* (2×2)-O/Ru(0001) (0.25 ML, hcp hollow), surface Ru atom (bonded to 9 Ru, and to Br of the adsorbate; 1.2 Å below the adsorbate-free surface's top heavy atom; one of 4 alike) beside reacted SiBr4 (split into Br2Si (on O and Ru) and 2 × Br (on Ru)), at a coverage of 0.99/nm²: r2SCAN+rVV10 (remark: other products may be lower) shortest bond length Ru-Ru 2.56 Å, longest bond length Ru-Ru 2.75 Å, bond length Ru-Br (to the adsorbate) 2.63 Å